Simulation summary

CuAlTi2O6 (No. 146), +2.4% biaxial strain parallel to (0001), zero out-of-plane strain
functional: WC
calculated E_gap: 1.09 eV

AlGa3PAs3 (No. 6)
functional: SevenNet-l3i5 (machine-learned potential)
atomic volume: 22.9 Å³ per atom

WMo3S12 (No. 6)
functional: r2SCAN+rVV10
electron band mass: 2.32 mₑ

CoNi4Si10 (No. 166), +2.4% biaxial strain parallel to (0001), zero out-of-plane strain
functional: BLYP
calculated E_gap: 0.00 eV

Ag2BrI (No. 12)
functional: PBE
minimum distance from I to its nearest neighbors: 2.910 Å
maximum distance from I to its first-shell neighbors: 3.162 Å

wurtzite ZnO, -2.4% biaxial strain parallel to (0001), zero out-of-plane strain
functional: PBEsol
average distance from each atom to its closest neighbor: 1.938 Å
minimum distance from O to its nearest neighbors: 1.938 Å
maximum distance from O to its first-shell neighbors: 1.940 Å

GeSb2Se4, two-dimensional (2D) nanosheet
functional: SevenNet-0 (machine-learned potential)
remark: doubtful: it includes the strain energy of another functional's geometry
formation enthalpy: -0.25 eV per atom

GeSi3O8 (No. 150)
functional: PBEsol
atomic volume: 16.3 Å³ per atom